Compound & Method & Remark & Result \\
\hline
AuTeI (2L) & r²SCAN+rVV10 & this method failed a lab check: normal stiffness & interfacial normal stiffness 34.1 GPa/nm \\
SnPHO₃ (2L) & r²SCAN+rVV10 & this method failed a lab check: normal stiffness & interfacial normal stiffness 67.3 GPa/nm \\
bilayer PdTe & r²SCAN+rVV10 & - & interfacial normal stiffness 157 GPa/nm; in-plane interlayer spring constant per unit area (k_∥) 46.3 GPa/nm; interlayer gap between outermost atomic planes 2.61 Å \\
bilayer GaSnTe & r²SCAN+rVV10 & - & interfacial normal stiffness 34.7 GPa/nm; in-plane interlayer spring constant per unit area (k_∥) 10.6 GPa/nm; interlayer gap between outermost atomic planes 3.43 Å \\
Ni₂SbSe₂ (2L) & r²SCAN+rVV10 & - & interfacial normal stiffness 83.1 GPa/nm; in-plane interlayer spring constant per unit area (k_∥) 28.4 GPa/nm; interlayer gap between outermost atomic planes 2.66 Å \\
TiNbTe₄ (2L) & r²SCAN+rVV10 & - & interfacial normal stiffness 55.9 GPa/nm; in-plane interlayer spring constant per unit area (k_∥) 24.4 GPa/nm; interlayer gap between outermost atomic planes 3.24 Å \\
LaTe₃ (2L) & r²SCAN+rVV10 & - & interfacial normal stiffness 46.3 GPa/nm; in-plane interlayer spring constant per unit area (k_∥) 12.3 GPa/nm; interlayer gap between outermost atomic planes 3.77 Å \\
MoSe₂ (2L) & r²SCAN+rVV10 & - & interfacial normal stiffness 70.4 GPa/nm; in-plane interlayer spring constant per unit area (k_∥) 23.6 GPa/nm; interlayer gap between outermost atomic planes 3.24 Å \\
NiS (2L) & r²SCAN+rVV10 & - & interfacial normal stiffness 110 GPa/nm; in-plane interlayer spring constant per unit area (k_∥) 19.0 GPa/nm; interlayer gap between outermost atomic planes 2.81 Å \\
ZrSe₃ (2L) & r²SCAN+rVV10 & - & interfacial normal stiffness 57.4 GPa/nm; in-plane interlayer spring constant per unit area (k_∥) 15.3 GPa/nm; interlayer gap between outermost atomic planes 3.16 Å \\
MoZnTeO₆ (2L) & r²SCAN+rVV10 & this method failed a lab check: normal stiffness & interfacial normal stiffness 112 GPa/nm \\
CuInP₂Se₆ (2L) & r²SCAN+rVV10 & - & interfacial normal stiffness 54.2 GPa/nm; in-plane interlayer spring constant per unit area (k_∥) 16.1 GPa/nm; interlayer gap between outermost atomic planes 3.25 Å \\